formula & space group & system & functional & remark & directional harmonic mean hole mass ⟨1/m_h*⟩⁻¹ [m_e] \\
\hline
C20H16Br2 & P-1 & pressurized to 4.5 GPa & vdW-DF3-opt1 & doubtful & 2.108 \\
CaO & Pm-3m & at 6 GPa & AM05 & - & 0.679 \\